Relaxed structures from a DFT study of N on O's site in a stack of amorphous Al2O3 between TiN(001) electrodes with 5.2 more O per nm²

They can include metastable forms and reference structures, such as a clean host or a free molecule. Learned potentials proposed many of the starting structures, and made any amorphous part.

A periodic cell (Al68N66O113Ti65, net moment 1 μB), relaxed in HSE06:
312
Lattice="10.79 0 0 0 10.79 0 0.1492 -0.0123 27.499" pbc="T T T"
Ti 8.81 4.141 0.065
N 0.144 4.622 0.148
Ti 2.282 5.059 0.106
N 4.298 5.501 0.094
Ti 10.603 6.851 0.132
Ti 8.071 8.519 0.085
N 0.96 0.563 0.168
N 5.13 1.33 0.19
N 9.285 2.199 0.159
N 2.653 2.991 0.185
N 6.792 3.841 0.176
N 8.456 6.384 0.152
N 5.908 7.963 0.215
N 10.099 8.849 0.215
N 3.469 9.633 0.231
N 7.602 10.469 0.18
N 1.81 7.174 0.261
N 8.852 4.257 2.147
N 9.685 0.119 2.19
Ti 0.939 0.548 2.249
N 3.058 0.936 2.231
Ti 5.144 1.378 2.225
N 7.194 1.76 2.216
Ti 9.264 2.121 2.25
N 0.565 2.598 2.196
Ti 2.689 2.976 2.246
N 4.709 3.416 2.228
Ti 6.73 3.842 2.232
Ti 0.151 4.606 2.234
N 2.229 5.072 2.202
N 6.363 5.921 2.159
Ti 8.389 6.365 2.219
N 10.524 6.75 2.211
N 3.875 7.572 2.242
Ti 5.867 7.967 2.242
N 8.02 8.42 2.194
N 1.397 9.257 2.228
N 5.533 10.063 2.241
Ti 4.335 5.475 2.268
Ti 1.882 7.19 2.283
Ti 10.142 8.917 2.288
Ti 3.435 9.669 2.25
Ti 7.636 10.488 2.26
Ti 9.671 0.135 4.324
N 0.978 0.523 4.329
N 5.12 1.35 4.317
N 9.276 2.185 4.313
N 2.635 3.008 4.318
N 6.781 3.835 4.328
Ti 8.905 4.263 4.311
N 0.148 4.672 4.304
Ti 2.17 5.105 4.311
N 4.29 5.501 4.346
Ti 6.39 5.908 4.312
N 8.442 6.332 4.306
Ti 10.504 6.698 4.307
N 1.799 7.166 4.342
N 5.957 7.994 4.324
Ti 8.007 8.42 4.331
N 10.097 8.826 4.341
Ti 1.395 9.208 4.338
N 3.46 9.644 4.335
N 7.612 10.493 4.328
Ti 3.088 0.898 4.376
Ti 7.164 1.757 4.354
Ti 0.586 2.647 4.359
Ti 4.684 3.391 4.383
Ti 3.891 7.612 4.389
Ti 5.534 10.088 4.368
Ti 0.916 0.483 6.418
Ti 5.146 1.373 6.403
Ti 9.274 2.132 6.395
Ti 2.646 3.012 6.4
Ti 6.763 3.891 6.432
Ti 0.139 4.686 6.365
Ti 8.432 6.379 6.388
N 10.509 6.75 6.436
Ti 1.799 7.169 6.427
Ti 5.931 7.958 6.398
Ti 10.133 8.865 6.428
Ti 3.404 9.651 6.408
Ti 7.686 10.459 6.393
N 9.686 0.107 6.463
N 3.043 0.929 6.489
N 7.202 1.762 6.465
N 0.558 2.598 6.469
N 4.705 3.416 6.503
N 8.864 4.264 6.458
N 2.206 5.079 6.471
Ti 4.309 5.478 6.454
N 6.377 5.934 6.474
N 3.876 7.577 6.498
N 8.023 8.42 6.486
N 1.388 9.231 6.476
N 5.537 10.063 6.502
N 9.286 2.175 8.436
N 8.421 6.357 8.45
N 1.779 7.144 8.444
N 0.979 0.511 8.473
N 5.104 1.349 8.481
N 2.634 2.99 8.487
N 6.802 3.861 8.482
N 0.134 4.686 8.507
N 4.298 5.495 8.493
N 5.97 7.996 8.503
N 10.088 8.857 8.482
N 3.462 9.639 8.513
N 7.629 10.502 8.496
Ti 3.044 0.873 8.588
Ti 7.21 1.696 8.576
Ti 0.577 2.624 8.573
Ti 4.612 3.335 8.602
Ti 8.922 4.241 8.587
Ti 6.467 5.983 8.649
Ti 3.914 7.635 8.601
Ti 5.535 10.084 8.634
Ti 2.139 5.109 8.715
Ti 7.986 8.492 8.664
Ti 10.467 6.734 8.758
Ti 1.367 9.189 8.774
Ti 9.734 0.145 8.87
O 7.15 1.992 10.385
O 0.518 2.657 10.525
O 4.853 3.615 10.497
O 8.66 4.149 10.504
O 2.496 5.12 10.499
O 6.259 5.645 10.451
O 10.315 6.864 10.493
O 3.89 7.307 10.485
O 1.493 8.982 10.485
O 9.816 0.182 10.582
O 3.015 0.92 10.586
Al 6.767 3.847 10.658
Al 4.388 5.53 10.703
O 7.958 8.587 10.657
O 5.561 10.142 10.693
Al 1.831 1.91 11.497
Al 10.008 3.503 11.452
Al 9.4 7.924 11.502
Al 2.552 8.005 11.465
Al 4.162 0.016 11.576
Al 6.841 9.477 11.775
Al 7.437 1.703 12.084
O 2.757 3.201 12.254
Al 2.014 4.927 12.274
O 3.477 9.311 12.281
O 7.79 0.026 12.423
Al 10.013 0.124 12.372
O 9.158 2.228 12.437
O 6.467 3.186 12.423
O 0.23 4.489 12.464
O 4.385 5.231 12.483
O 1.941 6.755 12.516
O 10.223 9.114 12.532
O 0.958 0.854 12.602
Al 4.599 3.35 12.554
O 8.46 7.088 12.774
O 4.694 1.131 12.873
O 6.002 8.708 13.239
Al 4.292 8.711 13.713
N 8.571 7.778 13.921
O 9.989 0.496 14.217
Al 9.343 2.431 14.236
O 1.96 4.9 14.234
Al 10.403 8.38 14.205
O 8.986 4.214 14.324
Al 10.812 4.621 14.324
Al 4.771 5.584 14.348
O 3.803 7.15 14.34
Al 0.999 1.151 14.41
O 4.437 3.77 14.405
O 10.746 6.539 14.435
Al 1.925 6.835 14.392
O 1.449 8.633 14.41
Al 4.199 0.92 14.585
O 2.69 1.802 14.573
O 0.258 2.77 14.603
O 6.479 6.128 14.578
Al 6.901 8.028 14.703
O 3.852 9.978 14.88
Al 2.769 3.494 14.988
O 8.086 1.608 15.153
Al 7.817 5.144 15.262
O 7.357 9.754 15.459
Al 8.857 10.689 15.506
Al 2.296 9.495 15.677
O 9.912 9.144 15.76
O 1.393 0.183 15.889
O 5.204 1.455 15.926
Al 6.758 2.248 16.028
O 1.58 6.787 16.191
O 6.976 3.954 16.259
O 10.749 4.679 16.313
O 8.736 6.269 16.332
Al 10.577 6.418 16.268
O 6.046 7.978 16.334
O 4.417 5.541 16.385
O 2.347 3.58 16.759
Al 6.944 9.341 17.126
Al 5.483 6.604 17.239
O 2.867 8.753 17.21
O 8.911 0.084 17.371
Al 0.645 3.573 17.433
O 10.855 1.911 17.549
Al 3.539 4.602 17.594
Al 9.863 9.208 17.555
Al 1.391 0.669 17.656
O 3.261 0.95 17.831
O 6.833 1.934 17.775
Al 1.777 7.35 17.818
O 10.593 7.432 17.83
Al 5.019 1.542 17.854
Al 8.332 6.672 18.005
O 8.21 8.444 18
O 0.655 9.852 18.044
O 6.8 5.787 18.11
O 4.766 3.424 18.197
Al 6.897 3.815 18.161
O 5.706 10.076 18.173
Al 9.162 1.628 18.346
Al 4.184 9.11 18.297
O 8.748 3.437 18.378
O 2.485 5.78 18.459
O 4.732 7.453 18.606
O 0.422 3.896 19.255
O 9.264 6.093 19.448
O 1.48 0.731 19.57
O 1.491 7.728 19.63
Al 3.219 1.011 19.651
O 5.022 1.248 19.723
Al 9.499 4.335 19.68
Al 0.995 9.795 19.81
O 3.668 9.876 19.804
O 6.602 3.81 19.91
Al 10.492 7.383 19.922
O 10.046 9.18 20.049
O 9.292 1.2 20.094
O 4.358 5.301 20.114
Al 4.814 3.5 20.204
Al 2.793 6.25 20.195
Al 5.681 10.321 20.212
O 3.086 2.756 20.259
Al 5.262 6.883 20.291
O 6.195 8.508 20.475
Al 1.534 3.457 20.61
Al 8.897 10.325 21.055
O 7.142 0.142 21.186
O 1.793 5.132 21.171
O 3.723 7.495 21.158
O 8.936 3.826 21.288
O 6.631 6.205 21.36
O 1.677 9.768 21.449
Al 6.966 4.362 21.551
Al 3.398 9.196 21.638
Al 9.7 2.097 21.708
O 10.623 6.856 21.666
O 0.606 2.7 21.902
Al 7.054 7.868 21.862
O 4.864 10.201 21.889
O 5.409 3.43 21.977
O 8.568 8.719 22.063
O 9.976 0.302 22.296
Al 0.906 5.744 22.532
Al 6.044 0.437 22.666
Al 0.746 10.411 22.825
Al 9.818 7.819 22.939
O 7.349 4.622 23.306
O 9.049 2.426 23.436
O 1.706 0.963 23.538
O 4.747 1.4 23.491
O 2.01 6.645 23.549
O 6.448 7.777 23.54
O 3.079 9.448 23.507
Al 4.569 3.338 23.59
O 2.799 3.683 23.585
O 0.345 8.826 23.562
Al 1.299 2.755 23.673
Al 9.03 4.274 23.737
O 10.913 4.571 23.651
O 4.76 5.287 23.838
O 9.014 6.506 23.784
O 7.319 10.654 23.82
Al 3.349 0.379 24.032
Al 6.35 5.972 23.964
Al 2.021 8.265 24.34
Al 8.516 1.077 24.493
Al 3.192 5.66 24.488
Al 6.948 9.081 24.674
O 3.576 7.286 25.445
O 9.695 0.262 25.518
O 0.698 2.885 25.481
O 4.865 3.329 25.472
O 9.194 4.525 25.576
Al 0.316 4.771 25.557
O 6.909 6.04 25.642
Al 8.747 6.502 25.561
O 3.263 0.775 25.713
O 7.438 1.822 25.657
O 8.217 8.327 25.671
O 5.663 9.716 25.663
O 2.105 5.087 25.759
O 10.617 6.558 25.813
O 1.59 9.129 25.781
Ti 4.873 3.386 27.165
Ti 3.915 7.524 27.196
Ti 9.838 0.138 27.265
Ti 0.74 2.537 27.315
Ti 3.227 0.923 27.408
Ti 7.315 1.719 27.371
Ti 5.626 9.983 27.395
Ti 6.453 5.958 27.48
Ti 1.538 9.276 27.475

A periodic cell (Al68N65O114Ti65), relaxed in HSE06:
312
Lattice="10.79 0 0 0 10.79 0 0.1492 -0.0123 27.499" pbc="T T T"
Ti 8.807 4.139 0.064
N 0.141 4.622 0.149
Ti 2.281 5.063 0.107
N 4.297 5.502 0.095
Ti 10.602 6.849 0.134
Ti 8.072 8.521 0.087
N 0.959 0.564 0.169
N 5.127 1.331 0.19
N 9.283 2.201 0.16
N 2.65 2.99 0.186
N 6.79 3.842 0.177
N 8.454 6.384 0.153
N 5.906 7.963 0.215
N 10.098 8.851 0.216
N 3.468 9.634 0.23
N 7.599 10.47 0.18
N 1.808 7.175 0.262
N 8.849 4.257 2.148
N 9.683 0.119 2.194
N 3.056 0.937 2.231
Ti 5.138 1.38 2.226
N 7.192 1.76 2.218
N 0.562 2.599 2.198
Ti 2.68 2.975 2.246
N 4.706 3.417 2.23
Ti 6.733 3.845 2.233
Ti 0.144 4.609 2.236
N 2.226 5.073 2.204
N 6.36 5.921 2.159
Ti 8.383 6.362 2.219
N 10.521 6.752 2.212
N 3.872 7.572 2.243
Ti 5.864 7.965 2.243
N 8.018 8.422 2.196
N 1.395 9.257 2.229
N 5.531 10.065 2.243
Ti 0.94 0.548 2.25
Ti 9.266 2.126 2.251
Ti 4.338 5.475 2.269
Ti 1.881 7.194 2.285
Ti 10.142 8.915 2.289
Ti 3.433 9.671 2.25
Ti 7.631 10.488 2.262
Ti 9.662 0.137 4.327
N 0.975 0.524 4.33
N 5.117 1.351 4.318
N 9.273 2.185 4.315
N 2.633 3.009 4.319
N 6.777 3.836 4.33
Ti 8.902 4.26 4.313
N 0.145 4.671 4.306
Ti 2.169 5.106 4.315
N 4.287 5.502 4.348
Ti 6.383 5.911 4.312
N 8.441 6.333 4.308
Ti 10.507 6.7 4.307
N 1.796 7.167 4.344
N 5.954 7.996 4.327
Ti 8.007 8.427 4.331
N 10.094 8.827 4.343
Ti 1.386 9.209 4.339
N 3.458 9.645 4.337
N 7.611 10.494 4.33
Ti 3.089 0.901 4.378
Ti 7.158 1.751 4.356
Ti 0.587 2.647 4.36
Ti 4.681 3.392 4.384
Ti 3.884 7.611 4.39
Ti 5.538 10.09 4.37
Ti 0.916 0.481 6.421
Ti 5.141 1.376 6.405
Ti 9.274 2.135 6.399
Ti 2.639 3.01 6.402
Ti 6.765 3.895 6.434
Ti 0.131 4.691 6.368
Ti 8.427 6.379 6.391
N 10.505 6.751 6.437
Ti 1.796 7.172 6.429
Ti 5.928 7.956 6.4
Ti 10.132 8.862 6.431
Ti 3.4 9.653 6.411
Ti 7.682 10.458 6.395
N 9.683 0.107 6.464
N 3.039 0.93 6.491
N 7.2 1.762 6.467
N 0.554 2.6 6.471
N 4.702 3.418 6.504
N 8.862 4.265 6.46
N 2.203 5.081 6.474
Ti 4.31 5.477 6.454
N 6.374 5.935 6.476
N 3.874 7.578 6.5
N 8.02 8.421 6.49
N 1.385 9.231 6.478
N 5.534 10.064 6.504
N 9.284 2.176 8.438
N 1.774 7.147 8.45
N 0.976 0.511 8.475
N 5.101 1.35 8.482
N 2.631 2.991 8.489
N 6.799 3.861 8.483
N 0.129 4.688 8.512
N 4.297 5.496 8.495
N 8.417 6.357 8.451
N 5.967 7.997 8.505
N 10.085 8.857 8.484
N 3.46 9.64 8.514
N 7.628 10.501 8.502
Ti 3.042 0.875 8.589
Ti 7.205 1.694 8.578
Ti 0.577 2.623 8.576
Ti 4.607 3.338 8.603
Ti 8.921 4.241 8.589
Ti 3.909 7.635 8.603
Ti 5.534 10.083 8.633
Ti 2.135 5.109 8.715
Ti 6.463 5.987 8.651
Ti 7.984 8.493 8.675
Ti 10.461 6.74 8.773
Ti 1.362 9.19 8.781
Ti 9.73 0.142 8.873
O 7.148 1.994 10.386
O 0.516 2.656 10.527
O 4.851 3.616 10.499
O 8.657 4.152 10.503
O 2.497 5.121 10.5
O 6.258 5.647 10.453
O 10.287 6.868 10.502
O 3.889 7.309 10.487
O 1.491 8.986 10.492
O 9.816 0.171 10.586
O 3.013 0.923 10.587
Al 6.765 3.849 10.657
Al 4.387 5.533 10.703
O 7.941 8.572 10.676
O 5.558 10.149 10.691
Al 1.828 1.908 11.499
Al 10.006 3.507 11.451
Al 2.552 8.008 11.468
Al 4.16 0.019 11.576
Al 9.345 7.874 11.553
Al 6.838 9.489 11.772
Al 7.439 1.709 12.085
O 2.755 3.201 12.257
Al 2.011 4.928 12.272
O 3.483 9.311 12.283
O 7.789 0.032 12.424
Al 10.01 0.103 12.373
O 9.158 2.233 12.435
O 6.467 3.19 12.424
O 0.23 4.493 12.461
O 4.39 5.235 12.483
O 1.942 6.755 12.517
O 0.961 0.84 12.598
Al 4.599 3.354 12.552
O 10.181 9.088 12.559
O 8.532 6.949 12.832
O 4.698 1.129 12.873
O 6.013 8.701 13.229
Al 4.303 8.709 13.711
O 8.56 7.83 13.981
O 9.993 0.498 14.212
Al 9.352 2.426 14.231
O 1.957 4.903 14.232
Al 10.4 8.356 14.207
O 8.994 4.203 14.327
Al 10.81 4.622 14.318
Al 4.784 5.589 14.345
O 3.809 7.151 14.338
Al 1.004 1.148 14.403
O 4.439 3.774 14.404
O 10.738 6.546 14.44
Al 1.93 6.835 14.391
O 1.447 8.63 14.408
Al 4.206 0.92 14.584
O 2.696 1.8 14.573
O 0.269 2.768 14.594
O 6.499 6.148 14.565
Al 6.923 8.03 14.674
O 3.859 9.977 14.879
Al 2.769 3.495 14.982
O 8.087 1.607 15.143
Al 7.83 5.15 15.246
O 7.368 9.742 15.433
Al 8.858 10.692 15.491
O 9.902 9.135 15.741
Al 2.298 9.495 15.669
O 1.393 0.18 15.883
O 5.218 1.451 15.921
Al 6.765 2.258 16.018
O 6.977 3.965 16.247
O 1.585 6.784 16.188
O 10.756 4.675 16.306
O 8.741 6.261 16.334
Al 10.581 6.412 16.271
O 6.058 7.979 16.311
O 4.428 5.544 16.378
O 2.352 3.579 16.757
Al 6.948 9.345 17.106
Al 5.489 6.615 17.227
O 2.863 8.758 17.207
O 8.903 0.077 17.353
Al 0.647 3.568 17.427
O 10.847 1.909 17.541
Al 9.86 9.205 17.54
Al 1.387 0.669 17.649
Al 3.551 4.599 17.588
O 3.271 0.94 17.822
Al 5.042 1.514 17.847
O 6.86 1.933 17.765
Al 1.782 7.349 17.814
O 10.595 7.435 17.822
Al 8.331 6.672 18
O 8.207 8.444 17.988
O 0.644 9.857 18.038
O 6.796 5.793 18.108
O 5.703 10.1 18.137
O 4.785 3.419 18.185
Al 6.894 3.824 18.153
Al 9.135 1.631 18.331
Al 4.186 9.126 18.282
O 8.748 3.449 18.369
O 2.495 5.782 18.451
O 4.742 7.47 18.591
O 0.425 3.897 19.248
O 9.267 6.096 19.442
O 1.487 0.731 19.559
Al 3.225 1.014 19.639
O 1.492 7.727 19.624
O 5.031 1.25 19.72
Al 9.501 4.338 19.673
Al 0.987 9.8 19.804
O 3.689 9.881 19.802
O 6.608 3.812 19.905
Al 10.494 7.384 19.92
O 10.045 9.179 20.048
O 9.283 1.201 20.082
O 4.365 5.304 20.097
O 3.09 2.76 20.245
Al 4.82 3.501 20.194
Al 2.798 6.25 20.188
Al 5.677 10.322 20.221
Al 5.268 6.888 20.274
O 6.201 8.515 20.466
Al 1.537 3.459 20.602
O 3.728 7.497 21.148
Al 8.896 10.326 21.052
O 7.141 0.145 21.19
O 1.798 5.133 21.166
O 8.938 3.828 21.282
O 6.633 6.21 21.349
O 1.681 9.77 21.439
Al 6.966 4.367 21.545
Al 3.4 9.195 21.636
Al 9.7 2.099 21.699
O 10.624 6.855 21.663
O 0.607 2.702 21.893
Al 7.053 7.872 21.859
O 4.867 10.198 21.898
O 5.407 3.436 21.971
O 8.568 8.721 22.062
O 9.982 0.305 22.283
Al 0.908 5.744 22.528
Al 6.046 0.438 22.672
Al 0.75 10.411 22.819
Al 9.819 7.82 22.937
O 7.349 4.626 23.3
O 9.049 2.427 23.431
O 1.706 0.967 23.532
O 4.747 1.405 23.489
O 2.01 6.646 23.547
O 6.449 7.777 23.538
O 3.074 9.451 23.504
Al 4.569 3.342 23.587
O 2.798 3.687 23.582
O 10.915 4.569 23.648
O 0.346 8.828 23.557
Al 1.296 2.759 23.669
Al 9.029 4.277 23.734
O 4.759 5.288 23.836
O 9.017 6.506 23.782
O 7.321 10.655 23.823
Al 3.347 0.382 24.03
Al 6.349 5.974 23.965
Al 2.023 8.264 24.342
Al 8.515 1.082 24.496
Al 3.19 5.659 24.486
Al 6.949 9.081 24.675
O 3.571 7.287 25.443
O 9.694 0.265 25.519
O 0.698 2.885 25.48
O 4.861 3.332 25.471
O 9.194 4.524 25.574
Al 0.315 4.771 25.558
O 6.909 6.041 25.642
Al 8.747 6.503 25.56
O 3.262 0.775 25.711
O 7.436 1.828 25.658
O 8.217 8.327 25.671
O 5.662 9.715 25.663
O 2.104 5.088 25.759
O 10.616 6.558 25.813
O 1.586 9.13 25.781
Ti 4.87 3.389 27.165
Ti 3.912 7.524 27.196
Ti 9.835 0.139 27.267
Ti 0.74 2.538 27.315
Ti 3.227 0.923 27.407
Ti 7.312 1.719 27.373
Ti 5.626 9.982 27.395
Ti 6.451 5.96 27.481
Ti 1.533 9.276 27.475
